ωB97M-V/C-PCM//B3LYP-D4 gives the reaction of HF<sub>2</sub>⁻(aq) with the low-k SiOCH model cluster Si(CH<sub>3</sub>)(OH)<sub>2</sub>-OSiH<sub>3</sub> that cleaves the Si–O bond (microsolvated by 4 extra waters, 1 mol/L etchant, associative route) (remark: this method missed its lab check; the change with temperature is unreliable) a log10 of the pseudo-first-order Eyring rate constant per bond in s⁻¹ at 80 °C and 1 mol/L etchant of 2.7.
PBE0-D3(BJ)/SMD//B3LYP-D4 gives the oxidation of Si(OSiH<sub>3</sub>)(OH)<sub>2</sub>-CH<sub>3</sub> (a cluster model of low-k organosilicate glass, OSG) at the Si-C bond by H<sub>2</sub>O<sub>2</sub> in the presence of F⁻ in water (stepwise oxidation mechanism, with 3 additional explicit waters, etchant as a preformed complex at 1 M) (remark: this method missed its lab check; the change with temperature is unreliable) a log10(k<sub>Eyring</sub>/s⁻¹) per bond at 80 °C with 1 mol/L pre-associated etchant of -9.6.
r²SCAN-D4/SMD//B3LYP-D4 predicts that the aqueous oxidation of the Si-H bond of SiH2(NH2)-H (a cluster model of hydrogen-rich nitride or polysilazane) by H2O2 (3 further explicit waters, etchant at 1 mol/L, multistep oxidation) (remark: this method missed its lab check; the change with temperature is unreliable; probably overstates the barrier, as another protonated group would leave first) has a log10 of the pseudo-first-order Eyring rate constant per bond in s⁻¹ at 80 °C and 1 mol/L etchant of 1.8.
PBE0-D3(BJ)/SMD//B3LYP-D4 predicts that the reaction of H<sub>2</sub>PO<sub>4</sub>⁻(aq) with the low-k SiOCH model cluster Si(CH<sub>3</sub>)<sub>2</sub>(OH)-OSi(OH)<sub>3</sub> that cleaves the Si–O bond (microsolvated by 3 extra waters, 1 mol/L etchant, associative route) (remark: this method missed its lab check; the change with temperature is unreliable; a lower path may exist) has a log10 of the pseudo-first-order Eyring rate constant per bond in s⁻¹ at 80 °C and 1 mol/L etchant of -3.0 and a log10 of the pseudo-first-order Eyring rate constant per bond in s⁻¹ at 160 °C and 1 mol/L etchant of -1.2.
LC-ωPBE-D3(BJ)/SMD//B3LYP-D4 predicts that the aqueous Y(OH)<sub>2</sub>(H<sub>2</sub>O)-OY(OH)<sub>2</sub>(H<sub>2</sub>O) + HF + H<sub>3</sub>O⁺ reaction (Y–O cleavage, Y<sub>2</sub>O<sub>3</sub> cluster model) (3 additional explicit water molecules, 1 M preassociated etchant, incoming ligand binds to the metal first) (remark: this method missed its lab check; the change with temperature is unreliable; the metal has fewer neighbors than in many solids, so may react far more easily than its film; the metal may hold too few waters; ωB97M-V's barriers on metals are below measured ones; forms with a further bridge, which can be much lower, were left out) has a log10(k<sub>Eyring</sub>/s⁻¹) per bond at 80 °C with 1 mol/L pre-associated etchant of 6.6.
ωB97M-V/C-PCM//B3LYP-D4 predicts that the aqueous oxidation of the Si-Si bond of SiH(OH)-SiH2 in the ring SiH(OH)(SiH2)3 (a cluster model of amorphous silicon) by HO2⁻ (microsolvated by 3 additional H2O, c(etchant) = 1 mol/L, oxidation in multiple steps) (remark: this method missed its lab check; the change with temperature is unreliable) has a log10 of the pseudo-first-order Eyring rate constant per bond in s⁻¹ at 80 °C and 1 mol/L etchant of 6.1.
LC-ωPBE-D3(BJ)/SMD//B3LYP-D4 predicts that Si–O bond cleavage in SiF<sub>3</sub>-OSiH<sub>3</sub> (a cluster model of SiO<sub>2</sub>) by HF<sub>2</sub>⁻ in aqueous solution (microsolvated by 3 extra waters, 1 mol/L etchant, associative route) (remark: this method missed its lab check; the change with temperature is unreliable) has a log10 of the pseudo-first-order Eyring rate constant per bond in s⁻¹ at 80 °C and 1 mol/L etchant of 7.8.
LC-ωPBE-D3(BJ)/SMD//B3LYP-D4 gives acetic acid-induced Zr–O scission in Zr(OH)<sub>3</sub>-OZr(OH)<sub>3</sub> (a cluster mimicking ZrO<sub>2</sub>) in aqueous medium (plus 3 explicit H2O, etchant conc. 1 M, route beginning with attachment of the incoming group to the metal) (remark: this method missed its lab check; the change with temperature is unreliable; the metal has fewer neighbors than in many solids, so may react far more easily than its film; the metal may hold too few waters; ωB97M-V's barriers on metals are below measured ones; forms with a further bridge, which can be much lower, were left out) a log10 of the pseudo-first-order Eyring rate constant per bond in s⁻¹ at 80 °C and 1 mol/L etchant of 5.4.
LC-ωPBE-D3(BJ)/SMD//B3LYP-D4 predicts that the reaction of HF with SiH<sub>2</sub>(GeH<sub>3</sub>)–GeH<sub>3</sub> (model compound for SiGe) that cleaves the Si–Ge linkage in aqueous solution (no explicit water beyond the model, etchant concentration 1 mol·L⁻¹, direct mechanism, no adduct formed) (remark: this method missed its lab check; the change with temperature is unreliable; ωB97M-V's barriers for Ge and SiGe are far above those from measured etch rates) has a log10 of the pseudo-first-order Eyring rate constant per bond in s⁻¹ at 80 °C and 1 mol/L etchant of -16.1.
r²SCAN-D4/SMD//B3LYP-D4 predicts that the aqueous cleavage of the Si-Ge bond of Si(OH)-Ge at a corner of a ten-atom cage cut from silicon and capped with H, as on a (111) face, with Si elsewhere (a cluster model of SiGe) by F⁻ (microsolvated by 3 extra waters, 1 mol/L etchant, associative route) (remark: this method missed its lab check; the change with temperature is unreliable; ωB97M-V's barriers for Ge and SiGe are far above those from measured etch rates) has a log10 of the pseudo-first-order Eyring rate constant per bond in s⁻¹ at 80 °C and 1 mol/L etchant of 5.2.
ωB97M-V/C-PCM//B3LYP-D4 gives the wet-etch step in which aqueous F⁻ breaks the Si-O bond of the SiO<sub>2</sub> cluster model Si(OH)F<sub>2</sub>-OSiH<sub>3</sub> (microsolvated by 4 extra waters, 1 mol/L etchant, associative route) (remark: this method missed its lab check; the change with temperature is unreliable) a log10 of the pseudo-first-order Eyring rate constant per bond in s⁻¹ at 80 °C and 1 mol/L etchant of 3.2.
PBE0-D3(BJ)/SMD//B3LYP-D4 predicts that the oxidation of SiF<sub>3</sub>–Ge(GeH<sub>3</sub>)<sub>3</sub> (SiGe model cluster) at the Si–Ge bond by CH3COOOH(aq) (microsolvated by 3 additional H2O, c(etchant) = 1 mol/L, oxidation in multiple steps) (remark: this method missed its lab check; the change with temperature is unreliable; ωB97M-V's barriers for Ge and SiGe are far above those from measured etch rates) has a log10 of the pseudo-first-order Eyring rate constant per bond in s⁻¹ at 80 °C and 1 mol/L etchant of 2.8.